Calculated properties

When the hexagonal Nb3S4 (10-10) surface (P63/m, hexagonal) (Nb termination above S and, on the other side, S termination above S and S) is calculated with r²SCAN, the mean surface energy is 0.80 J/m² and the mean tensile surface stress averaged over directions is 0.7 N/m.

When the (110) surface of Ir3Si7 (Im-3m) (ending in IrSi over Si and, on the other side, ending in Si over IrSi2) is calculated with r²SCAN, the mean surface energy is 1.87 J/m² and the mean tensile surface stress averaged over directions is 0.3 N/m.

When the (010) surface of Ti3GeC (Cmcm) (ending in 2 Ti over Ti and, on the other side, ending in 2 Ge over 2 Ti) is calculated with r²SCAN, the mean surface energy is 2.34 J/m² and the mean tensile surface stress averaged over directions is 1.0 N/m.

We ran r²SCAN on the tetragonal Dy2InPd2 (100) surface (P4/mbm, tetragonal) (In termination above Pd and, on the other side, Pd termination above Dy) and found that its mean surface energy is 1.34 J/m² and its mean tensile surface stress averaged over directions is 0.6 N/m.